Relaxed structures from a DFT study of an adlayer of CH3 on Al/Ru-terminated RuAl(110)

They can include metastable forms and reference structures, such as a clean host or a free molecule. Learned potentials proposed many of the starting structures, and made any amorphous part.

A slab (Al32C12H36Ru32), relaxed in rev-vdW-DF2 with the first 32 atoms held:
112
Lattice="10.3674 0 0 -3.4558 9.7744 0 0 0 22.5" pbc="T T F"
Ru 0.864 1.222 6
Al 3.456 1.222 6
Ru 6.048 1.222 6
Al 8.639 1.222 6
Al 0 3.665 6
Ru 2.592 3.665 6
Al 5.184 3.665 6
Ru 7.776 3.665 6
Ru -0.864 6.109 6
Al 1.728 6.109 6
Ru 4.32 6.109 6
Al 6.912 6.109 6
Al -1.728 8.553 6
Ru 0.864 8.553 6
Al 3.456 8.553 6
Ru 6.048 8.553 6
Al 0 0 8.116
Ru 2.592 0 8.116
Al 5.184 0 8.116
Ru 7.776 0 8.116
Ru -0.864 2.444 8.116
Al 1.728 2.444 8.116
Ru 4.32 2.444 8.116
Al 6.912 2.444 8.116
Al -1.728 4.887 8.116
Ru 0.864 4.887 8.116
Al 3.456 4.887 8.116
Ru 6.048 4.887 8.116
Ru -2.592 7.331 8.116
Al 0 7.331 8.116
Ru 2.592 7.331 8.116
Al 5.184 7.331 8.116
Ru 0.829 1.223 10.236
Al 3.419 1.199 10.24
Ru 6.013 1.223 10.236
Al 8.603 1.199 10.24
Al -0.001 3.665 10.216
Ru 2.591 3.666 10.169
Al 5.183 3.665 10.216
Ru 7.775 3.667 10.169
Ru -0.83 6.108 10.238
Al 1.764 6.134 10.238
Ru 4.354 6.108 10.237
Al 6.948 6.134 10.238
Ru 0.862 8.553 10.208
Ru 6.046 8.553 10.208
Al -1.73 8.553 10.282
Al 3.454 8.553 10.282
Al 1.745 2.495 12.226
Al 6.929 2.495 12.226
Al 3.437 4.838 12.228
Al 8.621 4.838 12.228
Al 1.75 9.662 12.249
Al 6.934 9.663 12.249
Al -0.028 7.445 12.252
Al 5.156 7.446 12.251
Ru 4.266 2.497 12.363
Ru 9.45 2.497 12.363
Ru 0.917 4.836 12.36
Ru 6.1 4.837 12.36
Ru 2.573 0.098 12.504
Ru 7.757 0.098 12.504
Ru 2.604 7.235 12.505
Ru 7.788 7.235 12.506
H 0.022 1.156 13.733
H 5.206 1.159 13.731
H -0.032 6.184 13.739
H 5.152 6.179 13.736
C 1.104 0.863 13.933
C 6.287 0.865 13.932
C -1.111 6.478 13.939
C 4.072 6.476 13.937
H 1.478 1.799 14.378
H 6.662 1.8 14.378
C 3.89 2.936 14.45
C 9.074 2.935 14.45
C 1.284 4.405 14.45
H -1.486 5.543 14.384
H 3.696 5.541 14.383
C 6.469 4.405 14.45
C 1.873 7.44 14.554
C 7.055 7.44 14.554
C -0.152 9.674 14.554
C 5.03 9.673 14.555
H 0.827 7.65 14.747
H 6.009 7.649 14.746
H 0.893 9.462 14.746
H 6.075 9.462 14.747
H 1.02 0.193 14.798
H 6.202 0.195 14.797
H 2.913 2.637 14.829
H 8.097 2.637 14.83
H 1.107 3.389 14.808
H 6.292 3.389 14.808
H -1.116 3.951 14.807
H 4.067 3.952 14.807
H 2.261 4.705 14.831
H 7.445 4.705 14.831
H 4.157 7.148 14.8
H -1.03 7.151 14.802
H -0.559 2.322 14.987
H 4.624 2.323 14.988
H 0.549 5.019 14.986
H 5.734 5.018 14.987
H -2.728 8.243 15.026
H 2.458 8.243 15.026
H -0.739 8.874 15.028
H 4.443 8.873 15.028
H 3.078 0.815 15.103
H 8.259 0.814 15.104
H 2.101 6.527 15.107
H 7.283 6.527 15.107

A slab (Al32C12H36Ru32), relaxed in rev-vdW-DF2 with the first 32 atoms held:
112
Lattice="10.3674 0 0 -3.4558 9.7744 0 0 0 22.5" pbc="T T F"
Ru 0.864 1.222 6
Al 3.456 1.222 6
Ru 6.048 1.222 6
Al 8.639 1.222 6
Al 0 3.665 6
Ru 2.592 3.665 6
Al 5.184 3.665 6
Ru 7.776 3.665 6
Ru -0.864 6.109 6
Al 1.728 6.109 6
Ru 4.32 6.109 6
Al 6.912 6.109 6
Al -1.728 8.553 6
Ru 0.864 8.553 6
Al 3.456 8.553 6
Ru 6.048 8.553 6
Al 0 0 8.116
Ru 2.592 0 8.116
Al 5.184 0 8.116
Ru 7.776 0 8.116
Ru -0.864 2.444 8.116
Al 1.728 2.444 8.116
Ru 4.32 2.444 8.116
Al 6.912 2.444 8.116
Al -1.728 4.887 8.116
Ru 0.864 4.887 8.116
Al 3.456 4.887 8.116
Ru 6.048 4.887 8.116
Ru -2.592 7.331 8.116
Al 0 7.331 8.116
Ru 2.592 7.331 8.116
Al 5.184 7.331 8.116
Ru 0.894 1.188 10.198
Ru 6.055 1.213 10.205
Al 8.657 1.231 10.226
Al 3.455 1.275 10.232
Al -0.062 3.607 10.224
Al 5.132 3.623 10.191
Ru 2.57 3.704 10.244
Ru 7.726 3.686 10.207
Ru 4.343 6.102 10.21
Al 6.968 6.148 10.239
Al 1.764 6.206 10.248
Ru 6.031 8.552 10.199
Ru -0.808 6.081 10.255
Al -1.723 8.489 10.278
Al 3.439 8.524 10.251
Ru 0.83 8.613 10.264
Al -3.33 9.618 12.132
Al 5.138 0.106 12.23
Al 6.923 2.366 12.231
Al 1.591 2.464 12.162
Ru 5.969 4.767 12.234
Al 8.623 4.828 12.29
Ru 0.872 4.855 12.297
Al 3.389 5.026 12.271
Al 5.261 7.279 12.257
Al 0.007 7.391 12.257
Ru 9.391 2.392 12.448
Ru 4.35 9.729 12.408
Ru 7.743 7.14 12.534
Ru 2.597 0.201 12.733
Ru 2.61 7.459 12.735
Ru 4.452 2.488 12.925
C 9.445 0.631 13.772
H -0.241 1.632 13.869
H 7.077 0.25 14.006
C 2.521 1.935 14.027
H 3.096 2.984 13.97
H 5.738 5.052 14.01
H 6.823 9.714 14.028
H 1.517 2.409 14.147
H -0.015 7.189 14.234
C 0.975 7.678 14.225
C 3.336 8.882 14.211
C 8.363 2.978 14.307
C 5.385 3.964 14.261
H 3.388 5.144 14.313
H -1.053 5.277 14.314
C -1.867 6.017 14.306
C 6.44 7.516 14.284
H 5.496 8.075 14.25
H 7.836 3.912 14.437
C 1.001 4.531 14.431
C 3.418 6.244 14.353
H 0.744 8.724 14.41
H 7.667 2.187 14.625
H 4.434 6.492 14.649
H 8.898 0.659 14.724
C 5.018 1.558 14.839
H 6.202 3.54 14.839
H 0.304 3.777 14.811
H 1.981 4.265 14.845
H 6.24 6.602 14.848
C -1.389 9.397 14.781
H 0.742 5.479 14.913
H 7.67 5.563 14.851
H 7.066 8.129 14.942
H -1.591 8.339 14.876
H 4.086 8.485 14.909
H 2.492 9.144 14.851
H 4.596 0.565 14.993
H 6.09 1.515 15.044
H 4.616 4.215 15.002
H -1.492 6.795 14.985
H 2.729 1.648 15.057
H 9.165 2.983 15.059
H 1.422 7.275 15.137
H 1.23 0.185 15.224
H 2.784 6.443 15.223
H -0.523 9.622 15.419
H 4.572 2.212 15.6

A slab (Al32C13H39Ru32), relaxed in rev-vdW-DF2 with the first 32 atoms held:
116
Lattice="10.3674 0 0 -3.4558 9.7744 0 0 0 22.5" pbc="T T F"
Ru 0.864 1.222 6
Al 3.456 1.222 6
Ru 6.048 1.222 6
Al 8.639 1.222 6
Al 0 3.665 6
Ru 2.592 3.665 6
Al 5.184 3.665 6
Ru 7.776 3.665 6
Ru -0.864 6.109 6
Al 1.728 6.109 6
Ru 4.32 6.109 6
Al 6.912 6.109 6
Al -1.728 8.553 6
Ru 0.864 8.553 6
Al 3.456 8.553 6
Ru 6.048 8.553 6
Al 0 0 8.116
Ru 2.592 0 8.116
Al 5.184 0 8.116
Ru 7.776 0 8.116
Ru -0.864 2.444 8.116
Al 1.728 2.444 8.116
Ru 4.32 2.444 8.116
Al 6.912 2.444 8.116
Al -1.728 4.887 8.116
Ru 0.864 4.887 8.116
Al 3.456 4.887 8.116
Ru 6.048 4.887 8.116
Ru -2.592 7.331 8.116
Al 0 7.331 8.116
Ru 2.592 7.331 8.116
Al 5.184 7.331 8.116
Ru 0.908 1.208 10.2
Al 3.526 1.269 10.203
Al 8.666 1.289 10.175
Al -0.014 3.647 10.23
Ru 2.593 3.698 10.229
Ru -0.857 6.095 10.239
Ru 4.327 6.063 10.214
Al -1.764 8.503 10.218
Ru 0.82 8.533 10.217
Al 3.379 8.489 10.217
Ru 6.007 8.572 10.199
Ru 6.084 1.218 10.25
Al 5.174 3.651 10.299
Ru 7.73 3.722 10.25
Al 1.723 6.091 10.298
Al 6.917 6.159 10.253
Al 10.326 0.013 12.17
Al 1.864 2.42 12.174
Al 5.059 7.349 12.153
Al 1.737 9.736 12.248
Ru -0.869 9.755 12.233
Ru 4.342 9.761 12.249
Al 6.912 2.509 12.276
Al -1.725 4.904 12.283
Al 3.399 4.942 12.324
Al 0.065 7.183 12.294
Ru 9.402 2.431 12.377
Ru 2.527 7.295 12.443
Ru 4.332 2.399 12.594
Ru 0.761 4.649 12.698
Ru 6.122 5.089 12.697
Ru -2.443 7.391 12.684
H 4.889 3.947 13.219
H -0.158 1.676 13.666
C -2.201 9.254 13.719
C 0.591 2.694 13.813
C 6.242 6.919 13.761
H 5.447 7.709 13.861
H 1.466 2.017 13.99
H 6.05 0.524 14.117
C 1.4 8.228 14.1
H 0.622 9.028 14.055
C 8.307 2.855 14.223
H -3.082 9.72 14.226
C 5.279 1.298 14.253
C 3.248 6.283 14.286
H 7.238 2.678 14.375
H 3.658 5.266 14.409
C 4.635 9.546 14.397
C 3.385 2.87 14.562
H 2.612 3.637 14.565
H 8.452 3.885 14.56
H 0.885 7.419 14.615
H -1.478 9.234 14.55
H 4.043 6.915 14.693
C -1.75 6.987 14.728
H 0.321 2.949 14.838
C 0.576 5.054 14.819
H 6.394 6.788 14.829
H 2.155 8.581 14.815
H 4.071 8.706 14.827
H 5.668 9.448 14.77
H 7.707 0.678 14.873
H 4.507 0.861 14.889
H 5.785 2.034 14.885
H 8.791 2.195 14.949
C 6.085 4.69 14.855
H -1.759 5.917 14.942
H -0.759 7.378 14.948
H 2.961 1.951 14.986
H 2.413 6.315 14.979
H 5.947 3.636 15.095
H 4.175 3.2 15.24
H -0.361 4.626 15.198
H 0.581 6.089 15.155
H 7.033 5.014 15.294
H 1.389 4.552 15.366
H 5.281 5.238 15.36
H -2.428 7.482 15.435
H 0.308 9.22 16.801
H 2.245 0.398 16.874
C -0.544 9.502 17.432
H -1.095 8.599 17.724
H 3.277 0.245 18.326

A slab (Al32C13H39Ru32), relaxed in rev-vdW-DF2 with the first 32 atoms held:
116
Lattice="10.3674 0 0 -3.4558 9.7744 0 0 0 22.5" pbc="T T F"
Ru 0.864 1.222 6
Al 3.456 1.222 6
Ru 6.048 1.222 6
Al 8.639 1.222 6
Al 0 3.665 6
Ru 2.592 3.665 6
Al 5.184 3.665 6
Ru 7.776 3.665 6
Ru -0.864 6.109 6
Al 1.728 6.109 6
Ru 4.32 6.109 6
Al 6.912 6.109 6
Al -1.728 8.553 6
Ru 0.864 8.553 6
Al 3.456 8.553 6
Ru 6.048 8.553 6
Al 0 0 8.116
Ru 2.592 0 8.116
Al 5.184 0 8.116
Ru 7.776 0 8.116
Ru -0.864 2.444 8.116
Al 1.728 2.444 8.116
Ru 4.32 2.444 8.116
Al 6.912 2.444 8.116
Al -1.728 4.887 8.116
Ru 0.864 4.887 8.116
Al 3.456 4.887 8.116
Ru 6.048 4.887 8.116
Ru -2.592 7.331 8.116
Al 0 7.331 8.116
Ru 2.592 7.331 8.116
Al 5.184 7.331 8.116
Ru 0.872 1.23 10.19
Ru 6.053 1.199 10.229
Al 8.618 1.274 10.233
Al 0.01 3.661 10.238
Ru 2.613 3.675 10.219
Ru 7.778 3.71 10.203
Ru 4.329 6.072 10.191
Al 6.936 6.163 10.231
Al -1.752 8.543 10.204
Ru 0.816 8.546 10.234
Ru 5.994 8.571 10.184
Al 3.477 1.209 10.274
Al 5.199 3.661 10.264
Ru -0.835 6.091 10.25
Al 1.732 6.096 10.291
Al 3.386 8.518 10.267
Al 10.255 0.061 12.065
Al 1.877 2.369 12.148
Al 5.072 7.351 12.123
Al 6.918 2.51 12.175
Al -1.668 4.911 12.278
Al 3.461 4.927 12.297
Al 0.063 7.243 12.319
Al 1.636 9.702 12.264
Ru 4.382 2.461 12.482
Ru 2.568 7.27 12.484
Ru -2.476 7.393 12.468
Ru 4.29 9.748 12.481
Ru 9.442 2.51 12.585
Ru 6.216 5.021 12.561
Ru -0.894 9.705 12.61
Ru 0.857 4.698 12.66
H 8.927 0.994 13.232
H 5.004 3.93 13.165
C 6.327 6.813 13.647
H 6.342 0.549 13.727
C 0.742 2.88 13.732
H 1.281 0.334 13.772
H 5.548 7.613 13.811
C -2.723 9.04 13.781
C 5.762 1.53 13.853
H 1.582 2.13 13.884
H 6.611 9.443 13.902
H 6.598 2.191 14.131
H 3.982 5.209 14.244
C 3.469 6.183 14.208
C -1.464 6.673 14.248
C 1.903 8.215 14.307
H 1.51 9.226 14.334
H -1.442 5.589 14.403
H -0.433 6.984 14.445
C 3.632 2.98 14.508
H 2.867 3.748 14.545
H 4.236 6.838 14.616
C 8.839 2.583 14.715
C 6.415 4.572 14.711
H 6.585 6.699 14.701
C 4.647 9.413 14.701
C 2.993 0.03 14.804
H 5.296 1.369 14.837
H 0.57 3.011 14.794
C 0.86 5.079 14.822
H 1.11 7.65 14.803
H -2.533 8.718 14.808
H 3.218 2.097 14.976
H 7.85 2.22 14.986
H 6.354 3.518 14.973
H 2.69 6.113 14.953
H 2.749 8.212 14.99
H 9.014 0.097 15.102
H 3.936 0.45 15.142
H 4.473 3.315 15.12
H 8.921 3.614 15.069
H 7.367 4.946 15.096
H 0.952 6.124 15.11
H -2.034 7.072 15.099
H 4.636 8.381 15.068
H -0.527 8.767 15.147
H 7.289 0.148 15.232
H -0.081 4.709 15.242
H 2.208 0.587 15.342
H 9.531 1.967 15.302
H 1.655 4.536 15.349
H 5.617 5.076 15.273

A slab (Al32C13H39Ru32), relaxed in rev-vdW-DF2 with the first 32 atoms held:
116
Lattice="10.3674 0 0 -3.4558 9.7744 0 0 0 22.5" pbc="T T F"
Ru 0.864 1.222 6
Al 3.456 1.222 6
Ru 6.048 1.222 6
Al 8.639 1.222 6
Al 0 3.665 6
Ru 2.592 3.665 6
Al 5.184 3.665 6
Ru 7.776 3.665 6
Ru -0.864 6.109 6
Al 1.728 6.109 6
Ru 4.32 6.109 6
Al 6.912 6.109 6
Al -1.728 8.553 6
Ru 0.864 8.553 6
Al 3.456 8.553 6
Ru 6.048 8.553 6
Al 0 0 8.116
Ru 2.592 0 8.116
Al 5.184 0 8.116
Ru 7.776 0 8.116
Ru -0.864 2.444 8.116
Al 1.728 2.444 8.116
Ru 4.32 2.444 8.116
Al 6.912 2.444 8.116
Al -1.728 4.887 8.116
Ru 0.864 4.887 8.116
Al 3.456 4.887 8.116
Ru 6.048 4.887 8.116
Ru -2.592 7.331 8.116
Al 0 7.331 8.116
Ru 2.592 7.331 8.116
Al 5.184 7.331 8.116
Ru 0.841 1.233 10.176
Al 3.453 1.23 10.243
Ru 6.033 1.236 10.223
Al 8.62 1.209 10.229
Ru 2.606 3.668 10.248
Al 5.181 3.656 10.212
Ru 7.796 3.688 10.2
Al 1.695 6.099 10.243
Al 6.881 6.093 10.225
Al -1.713 8.597 10.233
Ru 0.85 8.573 10.224
Al 3.441 8.556 10.229
Ru 6.042 8.558 10.208
Al 0.015 3.718 10.269
Ru -0.914 6.121 10.256
Ru 4.325 6.102 10.256
Al 6.899 2.557 12.125
Al 1.645 2.469 12.156
Al 3.545 4.781 12.213
Al -0.015 7.335 12.246
Al 8.677 4.773 12.304
Ru 7.724 7.307 12.282
Al 5.136 7.356 12.268
Al 1.742 9.698 12.264
Al -3.403 9.755 12.258
Ru 9.513 2.321 12.446
Ru 2.524 7.297 12.373
Ru 4.338 9.726 12.466
Ru 2.568 0.066 12.579
Ru 4.422 2.318 12.585
Ru 0.85 4.941 12.822
H 4.899 3.869 13.319
Ru 6.221 5.143 13.302
H 6.558 0.261 13.418
C 7.972 1.68 13.615
C 2.785 1.884 13.706
H 3.423 6.614 13.664
H 7.059 2.299 13.843
H 2.076 2.758 13.819
C 2.511 5.73 13.887
H -0.959 7.006 13.899
H 7.326 7.942 13.901
H 3.25 4.954 14.195
C -0.39 6.085 14.177
C 1.722 8.331 14.167
C 6.957 6.885 14.333
H 1.513 9.406 14.283
C -0.095 1.639 14.406
C 4.667 8.949 14.522
H 10.101 0.568 14.556
H 0.943 1.799 14.644
H 8.339 3.724 14.567
H -1.188 5.455 14.572
H 0.83 7.876 14.58
H 8.181 1.441 14.656
C 5.071 1.82 14.671
H 4.434 7.894 14.695
C -1.169 9.287 14.689
H 2.882 1.674 14.769
H 6.099 1.507 14.88
C 7.404 4.198 14.898
H 2.191 6.117 14.86
H 6.153 7.313 14.924
H -1.332 8.237 14.936
H 2.542 8.153 14.865
H 5.672 9.128 14.907
C 0.933 4.182 14.974
H 0.2 6.393 15.045
H 7.746 6.62 15.043
H 4.454 1.043 15.125
H 1.468 0.067 15.16
H -0.676 2.142 15.186
H 1.707 3.452 15.235
H -0.049 3.77 15.187
C 5.159 5.314 15.219
H 4.476 6.171 15.234
H 3.983 9.506 15.176
H -0.252 9.587 15.213
H 4.874 2.726 15.253
H 6.786 3.432 15.378
H 4.583 4.402 15.418
H 7.651 4.931 15.674
H 1.093 5.01 15.67
H 5.854 5.454 16.052

A slab (Al32C13H39Ru32), relaxed in rev-vdW-DF2 with the first 32 atoms held:
116
Lattice="10.3674 0 0 -3.4558 9.7744 0 0 0 22.5" pbc="T T F"
Ru 0.864 1.222 6
Al 3.456 1.222 6
Ru 6.048 1.222 6
Al 8.639 1.222 6
Al 0 3.665 6
Ru 2.592 3.665 6
Al 5.184 3.665 6
Ru 7.776 3.665 6
Ru -0.864 6.109 6
Al 1.728 6.109 6
Ru 4.32 6.109 6
Al 6.912 6.109 6
Al -1.728 8.553 6
Ru 0.864 8.553 6
Al 3.456 8.553 6
Ru 6.048 8.553 6
Al 0 0 8.116
Ru 2.592 0 8.116
Al 5.184 0 8.116
Ru 7.776 0 8.116
Ru -0.864 2.444 8.116
Al 1.728 2.444 8.116
Ru 4.32 2.444 8.116
Al 6.912 2.444 8.116
Al -1.728 4.887 8.116
Ru 0.864 4.887 8.116
Al 3.456 4.887 8.116
Ru 6.048 4.887 8.116
Ru -2.592 7.331 8.116
Al 0 7.331 8.116
Ru 2.592 7.331 8.116
Al 5.184 7.331 8.116
Al 3.477 1.198 10.208
Ru 6.062 1.201 10.21
Al 8.664 1.205 10.234
Ru 2.549 3.599 10.235
Al -0.023 3.661 10.232
Al 5.15 3.677 10.195
Ru 7.735 3.656 10.183
Ru -0.87 6.096 10.245
Al 1.748 6.094 10.223
Ru 4.329 6.149 10.231
Al -1.693 8.537 10.209
Ru 6.077 8.543 10.243
Ru 0.905 8.558 10.174
Ru 0.911 1.262 10.284
Al 6.92 6.104 10.264
Al 3.506 8.574 10.274
Al 6.875 2.403 12.162
Al 8.486 4.822 12.217
Al 3.369 4.868 12.194
Al 0.106 7.354 12.163
Al 1.794 9.735 12.221
Al -3.43 9.759 12.162
Al 5.226 7.425 12.273
Ru 4.217 2.459 12.395
Ru 9.416 2.482 12.401
Ru 0.952 4.866 12.408
Ru 5.848 4.914 12.373
Ru 2.588 7.407 12.391
Ru -0.841 9.722 12.409
Ru 7.852 0.096 12.881
Ru -2.348 7.196 12.887
Al 1.707 2.286 13.116
H 0.312 3.403 13.098
H -0.293 5.19 13.648
C 4.057 0.708 13.847
C 9.549 0.974 13.78
C 5.744 3.263 13.798
H 6.41 4.256 13.921
C -0.68 6.25 13.882
H 3.743 6.441 13.939
H 1.854 0.037 13.967
H 0.044 0.299 13.997
C 4.512 5.63 13.99
H 5.077 0.384 14.112
H 4.01 1.862 14.075
H 6.504 2.522 14.105
H 0.2 6.88 14.09
H 5.78 7.697 14.084
C 8.764 3.47 14.275
H 8.301 4.465 14.321
C -1.779 8.662 14.259
H 3.965 4.794 14.44
C 1.968 7.941 14.429
C 5.034 8.463 14.371
C 1.659 4.736 14.489
H 5.136 3.36 14.713
H 0.931 8.129 14.735
H 2.502 8.823 14.745
H 3.524 0.443 14.77
H 9.4 1.307 14.811
H 8.058 2.841 14.805
H 2.473 4.072 14.771
H 1.915 5.737 14.803
H 5.211 5.957 14.761
H -0.707 3.532 14.899
H -0.928 5.974 14.917
H 4.226 7.973 14.91
H -0.95 8.375 14.922
H -2.618 8.918 14.928
C 7.103 0.71 14.963
C 7.371 6.607 15.017
H 6.12 1.174 15.114
H 0.802 4.415 15.09
H 7.19 5.53 15.104
H 2.335 7.149 15.096
H 5.624 9.017 15.114
C 1.663 1.998 15.196
H 7.824 1.391 15.425
H 6.503 7.127 15.429
H 1.561 0.958 15.537
H 3.658 9.624 15.64
H 2.571 2.379 15.696
H 0.823 2.53 15.663
H -2.184 6.854 15.714

A slab (Al32C13H39Ru32), relaxed in rev-vdW-DF2 with the first 32 atoms held:
116
Lattice="10.3674 0 0 -3.4558 9.7744 0 0 0 22.5" pbc="T T F"
Ru 0.864 1.222 6
Al 3.456 1.222 6
Ru 6.048 1.222 6
Al 8.639 1.222 6
Al 0 3.665 6
Ru 2.592 3.665 6
Al 5.184 3.665 6
Ru 7.776 3.665 6
Ru -0.864 6.109 6
Al 1.728 6.109 6
Ru 4.32 6.109 6
Al 6.912 6.109 6
Al -1.728 8.553 6
Ru 0.864 8.553 6
Al 3.456 8.553 6
Ru 6.048 8.553 6
Al 0 0 8.116
Ru 2.592 0 8.116
Al 5.184 0 8.116
Ru 7.776 0 8.116
Ru -0.864 2.444 8.116
Al 1.728 2.444 8.116
Ru 4.32 2.444 8.116
Al 6.912 2.444 8.116
Al -1.728 4.887 8.116
Ru 0.864 4.887 8.116
Al 3.456 4.887 8.116
Ru 6.048 4.887 8.116
Ru -2.592 7.331 8.116
Al 0 7.331 8.116
Ru 2.592 7.331 8.116
Al 5.184 7.331 8.116
Ru 0.856 1.215 10.171
Al 3.453 1.233 10.238
Ru 6.025 1.22 10.214
Al 8.617 1.203 10.238
Ru 2.602 3.678 10.25
Al 5.169 3.663 10.221
Ru 7.773 3.683 10.178
Ru -0.895 6.107 10.25
Al 1.71 6.1 10.243
Al 6.894 6.115 10.235
Al -1.701 8.583 10.226
Ru 0.879 8.567 10.217
Al 0.002 3.699 10.252
Ru 4.33 6.102 10.251
Al 3.459 8.552 10.255
Ru 6.044 8.568 10.252
Al 1.629 2.473 12.138
Al 6.873 2.538 12.09
Al 3.528 4.832 12.221
Al 5.15 7.348 12.247
Al 0.017 7.371 12.207
Al 0.059 0.011 12.271
Al 8.576 4.758 12.271
Ru -2.574 7.335 12.311
Al 1.744 9.707 12.277
Ru 9.474 2.302 12.398
Ru 2.559 7.253 12.515
Ru 2.618 0.06 12.559
Ru 4.412 2.33 12.562
Ru 4.289 9.764 12.59
Ru 0.706 4.915 12.677
Ru 6.106 5.131 13.189
H 4.87 3.832 13.348
H 6.483 0.289 13.514
H 3.803 7.24 13.528
C 7.939 1.814 13.627
C 2.786 1.89 13.69
H -1.218 7.011 13.704
H 6.999 2.41 13.807
H 2.079 2.761 13.815
C 2.305 5.557 13.774
H 7.194 8.049 13.789
C -0.617 6.072 13.979
H 3.098 4.808 14.058
C -0.011 1.373 14.232
C 6.67 6.986 14.153
H 0.053 0.272 14.32
C 1.849 8.097 14.436
H 0.972 1.698 14.519
H -1.387 5.464 14.458
H 8.207 3.813 14.602
H 5.798 7.493 14.568
H 1.849 9.181 14.582
H 2.889 1.66 14.749
H 8.159 1.687 14.683
C 5.036 1.843 14.662
H 0.86 7.763 14.726
C -1.048 9.249 14.671
C 0.646 4.107 14.811
H 2.085 5.924 14.777
H -0.029 6.461 14.817
C 4.548 9.222 14.758
H 6.088 1.69 14.909
H -0.285 3.553 14.921
C 7.265 4.309 14.869
H -1.321 8.219 14.915
H 4.522 0.954 15.027
H 4.245 6.158 14.999
H 7.309 6.745 15.015
H 4.288 8.192 15.007
H 9.704 1.648 15.064
H 1.482 3.482 15.147
C 4.997 5.369 15.088
H -0.074 9.434 15.137
H 5.563 9.412 15.11
H 1.69 0.105 15.207
H 2.547 7.716 15.188
H 4.675 2.679 15.273
H 7.331 0.067 15.367
H 6.639 3.572 15.384
H 4.506 4.427 15.36
H 0.628 4.947 15.513
H 7.5 5.088 15.607
H 5.665 5.641 15.912

A slab (Al32C13H39Ru32), relaxed in rev-vdW-DF2 with the first 32 atoms held:
116
Lattice="10.3674 0 0 -3.4558 9.7744 0 0 0 22.5" pbc="T T F"
Ru 0.864 1.222 6
Al 3.456 1.222 6
Ru 6.048 1.222 6
Al 8.639 1.222 6
Al 0 3.665 6
Ru 2.592 3.665 6
Al 5.184 3.665 6
Ru 7.776 3.665 6
Ru -0.864 6.109 6
Al 1.728 6.109 6
Ru 4.32 6.109 6
Al 6.912 6.109 6
Al -1.728 8.553 6
Ru 0.864 8.553 6
Al 3.456 8.553 6
Ru 6.048 8.553 6
Al 0 0 8.116
Ru 2.592 0 8.116
Al 5.184 0 8.116
Ru 7.776 0 8.116
Ru -0.864 2.444 8.116
Al 1.728 2.444 8.116
Ru 4.32 2.444 8.116
Al 6.912 2.444 8.116
Al -1.728 4.887 8.116
Ru 0.864 4.887 8.116
Al 3.456 4.887 8.116
Ru 6.048 4.887 8.116
Ru -2.592 7.331 8.116
Al 0 7.331 8.116
Ru 2.592 7.331 8.116
Al 5.184 7.331 8.116
Al 1.719 5.984 10.136
Al -1.663 8.63 10.132
Al 3.463 1.169 10.209
Ru 0.831 1.278 10.207
Ru 6.044 1.268 10.202
Ru 2.625 3.613 10.234
Ru 7.786 3.617 10.217
Al 0 3.722 10.247
Al 6.836 6.02 10.194
Ru 4.271 6.122 10.232
Al 3.554 8.607 10.205
Al 8.643 1.208 10.29
Al 5.189 3.672 10.305
Ru -0.867 6.179 10.281
Ru 0.933 8.456 10.28
Ru 6.117 8.519 10.305
H 0.137 6.369 11.777
Al 8.48 4.916 12.142
Ru 2.393 7.269 12.135
Al 5.37 0.025 12.159
Al 1.685 2.498 12.248
Ru -2.607 7.381 12.17
Al 3.514 4.773 12.272
Al 5.071 7.311 12.317
Ru 2.387 0.007 12.388
Al 10.294 0.166 12.351
Al 6.911 2.444 12.351
Ru 5.98 4.862 12.482
Ru 4.352 9.77 12.456
Ru 4.19 2.198 12.607
Ru -0.797 2.619 12.597
Ru 0.985 5.019 12.639
H -1.045 8.058 12.6
C 3.976 0.269 13.598
H 1.13 9.069 13.603
C -0.679 4.499 13.724
H -1.543 5.192 13.908
C 4.91 5.772 14.203
H 4.066 6.492 14.194
H 5.845 7.85 14.172
C 5.151 8.699 14.201
C 6.893 0.827 14.281
H 6.243 1.706 14.292
H 7.57 3.186 14.343
C 6.789 3.956 14.325
C -2.399 7.152 14.261
C 1.587 0.172 14.395
H -1.331 7.27 14.503
H 2.031 3.441 14.579
C 1.862 4.511 14.648
H 2.602 7.982 14.624
H -2.922 9.733 14.595
H 6.266 0.051 14.728
H 3.863 0.376 14.676
C -0.658 2.137 14.721
H 7.619 6.225 14.712
H 1.763 1.179 14.776
C 4.077 2.52 14.759
H -0.542 4.187 14.755
H 4.527 4.919 14.758
H 7.479 7.955 14.815
H 4.321 8.404 14.848
H 5.719 9.425 14.79
H 5.969 3.594 14.94
H 7.241 4.781 14.887
Al 0.642 6.235 14.909
H 5.676 6.201 14.861
H 7.71 1.032 14.974
H 9.615 1.092 15.005
H 2.802 4.966 14.959
H -1.302 9.237 15.005
H 3.138 2.104 15.145
H 0.307 2.483 15.112
H 4.129 3.544 15.121
H 4.869 1.961 15.274
H 8.932 2.666 15.293
C 1.949 7.615 15.429
H 1.215 4.507 15.564
H 1.468 8.483 15.905
H 2.601 7.144 16.188
H -1.322 5.302 16.521
C -0.479 6.009 16.549
H -0.883 6.988 16.857
H 0.193 5.685 17.366
